First-principles data

W2HfSnS8 in C2/m was studied in RPBE (remark: doubtful: it includes the strain energy of another functional's geometry), where its alloy formation enthalpy from the Imma parent compounds WSnS<sub>4</sub> and WHfS<sub>4</sub> equals -10.57 meV atom⁻¹.